La3YPt8 (space group Cm), Ba substituting for La (next to 4 La and 12 Pt), 1/9 substitution by DFT-HSE06 (remark: doubtful: it includes the strain energy of another functional's geometry) → substitution energy 1.07 eV
NbW3S5Te3 (space group P3m1), Sb substituting for Te (site 1 of 3), 1/12 substitution by r2SCAN-L (remark: doubtful: it includes the strain energy of another functional's geometry) → substitution energy 1.03 eV